At the HISS level, a (100)-oriented RbZnInAs2 surface (C2/m, No. 12) (13.5 Å thin film) shows a CBM depth below vacuum of 3.0 eV.